Calculated properties

- α-quartz SiO2(0001) with 9.7 geminal silanols per nm², surface O atom (bonded to 2 Si; 1.5 Å below the surface's top heavy atom; one of 7 alike): PBEsol ΔSCF on r2SCAN+rVV10 geometries (remark: its lab check passed, but had no case like this) O 1s BE (vs. E_vac, one-point calibration to experiment) 538.15 eV, O 1s core-level shift with respect to the substrate line 0.17 eV
- bare Si(100), with buckled dimers (p(2×2)), O atom (bonded to N) of intact adsorbed N2O, coverage 0.85 per nm²: HSE06 ΔSCF on r2SCAN+rVV10 geometries (remark: at best metastable, as a reacted form is lower; less sure, as electrons probably drifted into a level that the hole pulls down) BE(O 1s) relative to E_vac of the surface prior to adsorption (single-line experimental calibration) 535.68 eV
- clean (111) surface of copper, O atom (bonded to H and C) of intact adsorbed EtCOOH, θ = 1.14 nm⁻²: RPBE ΔSCF on r2SCAN+rVV10 geometries (remark: its lab check passed, but had no case like this) BE(O 1s) relative to the Fermi edge with single-line experimental calibration 533.47 eV
- clean (111) surface of rhodium, O atom (in CO; bonded to C; one of 2 alike) of reacted W(CO)6 (split into C4O4W (on Rh) and 2 × CO (on Rh)), θ = 1.01 nm⁻²: PBEsol ΔSCF on r2SCAN+rVV10 geometries (remark: its lab check passed, but had no case like this; other products may be lower) BE(O 1s) relative to the Fermi edge with single-line experimental calibration 530.42 eV
- clean (-111)-oriented monoclinic ZrO2 surface, surface O atom (bonded to 3 Zr, and to Mo of the adsorbate; 0.9 Å below the adsorbate-free surface's top heavy atom) beside intact adsorbed MoO2Cl2, θ = 0.75 nm⁻²: PBEsol ΔSCF on r2SCAN+rVV10 geometries (remark: its lab check passed, but had no case like this; at best metastable, as a reacted form is lower) BE(O 1s) relative to E_vac of the surface prior to adsorption (single-line experimental calibration) 534.92 eV, O 1s core-level shift with respect to the substrate line -0.42 eV
- MIM structure with a monoclinic HfO2(010) dielectric, TiN(001) electrodes and 3.7 × 10¹⁴ cm⁻² of excess O, added O atom (bonded to 5 Ti at 2.05 to 2.29 Å; 2.3 Å into the electrode from the electrode's outer plane) at interstitial O (2.3 Å into the electrode from the electrode's outer plane) in a stack: LAK ΔSCF on r2SCAN geometries (remark: atoms' shifts narrowly missed their lab check; one small model of the interface; includes a wider rearrangement of the stack; atoms move off their sites) O 1s XPS peak position in binding energy (E_F = 0, calibrated to one measured peak) 530.66 eV
- bare TiSi2 (001) substrate (C54 phase), O atom (bonded to N, and to Ti of the surface) of intact adsorbed N2O, θ = 0.64 nm⁻²: RPBE ΔSCF on r2SCAN+rVV10 geometries (remark: its lab check passed, but had no case like this; the thin slab distorts; the surface is metastable, as it has a lower form; at best metastable, as a reacted form is lower) BE(O 1s) relative to the Fermi edge with single-line experimental calibration 531.07 eV
- hydroxylated monoclinic HfO2(-111), with 2.3 terminal OH and 2.3 bridging OH per nm², surface O atom (bonded to 2 Hf, and to Hf of the adsorbate; 0.6 Å below the adsorbate-free surface's top heavy atom) beside the adsorbed product of the step O-H* + HfBr4 → O-HfBr3* + HBr, coverage 0.76 per nm²: HSE06 ΔSCF on r2SCAN+rVV10 geometries (remark: its lab check passed, but had no case like this; the product may have lower forms) BE(O 1s) relative to E_vac of the surface prior to adsorption (single-line experimental calibration) 535.07 eV, O 1s core-level shift with respect to the substrate line -0.13 eV
- clean (0001) surface of ruthenium, O atom (in O2Ru; bonded to Ru) of reacted RuO4 (split into O2Ru (on Ru) and 2 × O (on Ru)), θ = 0.99 nm⁻²: PBEsol ΔSCF on r2SCAN+rVV10 geometries (remark: its lab check passed, but had no case like this; other products may be lower) BE(O 1s) relative to the Fermi edge with single-line experimental calibration 529.49 eV
- bare GaAs(110), O atom (in ClMoO2; bonded to Mo, and to Ga of the surface; one of 2 alike) of the adsorbed product of the step MoO2Cl2 → MoO2Cl* + Cl*, coverage 0.74 per nm²: HSE06 ΔSCF on r2SCAN+rVV10 geometries (remark: its lab check passed, but had no case like this; the product may have lower forms; less sure, as electrons probably drifted into a level that the hole pulls down) BE(O 1s) relative to E_vac of the surface prior to adsorption (single-line experimental calibration) 536.13 eV
- a-HfO2/a-SiO2 between TiN(001) electrodes with 1.7 extra O atoms per nm², O atom (bonded to 2 Si at 1.60 to 1.63 Å with an angle of 156°; 2.5 Å from the defect's centre; 4.5 Å into the amorphous SiO2 from the electrode's outer plane) at F on O's site (2.1 Å into the amorphous SiO2 from the electrode's outer plane) in a stack: r2SCAN ΔSCF (remark: atoms' shifts narrowly missed their lab check; one small model of the interface; the oxide's binding energies are probably too high) O 1s XPS peak position in binding energy (E_F = 0, calibrated to one measured peak) 533.23 eV
- bare Mo(110), O atom (bonded to C, and to 2 Mo of the surface; one of 2 alike) of intact adsorbed CoCp(CO)2, coverage 0.89 per nm²: PBEsol ΔSCF on r2SCAN+rVV10 geometries (remark: its lab check passed, but had no case like this) BE(O 1s) relative to the Fermi edge with single-line experimental calibration 531.45 eV
- amorphous Al2O3 MIM capacitor with Mo(110) electrodes, O atom (bonded to 3 Al at 1.83 to 1.91 Å and 1 Mo at 2.23 Å; 2.2 Å into the amorphous Al2O3 from the electrode's outer plane) in a stack: r2SCAN ΔSCF (remark: atoms' shifts narrowly missed their lab check; one small model of the interface; the stack has a lower, rebuilt form; the oxide's binding energies are probably too high) O 1s XPS peak position in binding energy (E_F = 0, calibrated to one measured peak) 531.39 eV
- O-terminated TiN(111) (1 ML of O on the sites of the next N layer, with H on one third of the O atoms), surface O atom (bonded to 3 Ti, and to Ti of the adsorbate; 0.1 Å above the adsorbate-free surface's top heavy atom) beside intact adsorbed TiCl4, θ = 1.08 nm⁻²: RPBE ΔSCF on r2SCAN+rVV10 geometries (remark: its lab check passed, but had no case like this; an idealized termination) BE(O 1s) relative to the Fermi edge with single-line experimental calibration 531.10 eV
- clean (110) surface of tantalum, O atom (in C8H10O2Ru; bonded to C, and to 3 Ta of the surface; one of 2 alike) of the adsorbed product of the step Ru(dmbd)(CO)3 → Ru(dmbd)(CO)2* + CO* (dmbd = 2,3-dimethylbutadiene), θ = 0.81 nm⁻²: PBEsol ΔSCF on r2SCAN+rVV10 geometries (remark: its lab check passed, but had no case like this; the product may have lower forms) BE(O 1s) relative to the Fermi edge with single-line experimental calibration 532.35 eV
- adsorbate-free (111) surface of CoSi2 with Si/Co/Si as its top three atomic layers, O atom (in C2F3O; bonded to C, and to Si of the surface) of reacted CF3COOH (split into OH (on Co and Si) and C2F3O (on Co and Si)), θ = 0.91 nm⁻²: r2SCAN ΔSCF on r2SCAN+rVV10 geometries (remark: its lab check passed, but had no case like this; other products may be lower) BE(O 1s) relative to the Fermi edge with single-line experimental calibration 531.78 eV